Calculated properties

Crystal & Method & Remark & ΔH‡ (298 K, singlet, vs. separated reactants) [kJ mol⁻¹] \\
\hline
MoO$_{2}$Cl$_{2}$ + In(CH$_{3}$)$_{3}$ → MoO$_{2}$(CH$_{3}$)Cl + In(CH$_{3}$)$_{2}$Cl (gas-phase ligand exchange) & PW6B95-D3(BJ)//ωB97X-D3(BJ) & not checked against measurements; DFT didn't confirm the whole path; part of the path wasn't followed, so the barrier may be higher & -9.3 \\